Calculated properties

PbBi2S4 (space group R-3m) was studied in r²SCAN+rVV10+SOC, where its conduction-band effective mass equals 0.20 mₑ.

Within optB88-vdW, PdRuAs (space group F-43m) is found to have a ΔHf of -0.05 eV per atom.

Within HSE06 hybrid DFT, Cd4SSe3 (space group Pm) is found to have a calculated band gap Eg of 1.62 eV.

Within HSE06 hybrid DFT, LaY2Mg3 (space group P4/mmm) (on the lattice of Mg3Y2Sc) is found to have a calculated band gap Eg of 0.00 eV.